DFT results

When a Ga atom (bonded to 4 O; 3.50 Å from the defect) at an O vacancy (charge +2; the missing O was bonded to 1 In and 2 Ga; nearest metals Ga at 2.2 Å, In at 2.6 Å, Ga at 3.0 Å, Zn at 3.4 Å and In at 3.5 Å) in amorphous indium gallium zinc oxide with an atomic ratio of In:Ga:Zn = 1:3:2 is calculated with r2SCAN (remark: not checked against measurements; a learned potential made the glass; includes a lasting rearrangement of the glass; without the cell's charged background, about 0.2 eV higher per unit of positive charge; with the core hole its sign may differ), the initial-state Ga 1s binding-energy shift (relative to its element's mean in the defect-free film) is -0.09 eV and the initial-state Ga 1s binding-energy shift (relative to the same atom without the defect) is -0.15 eV.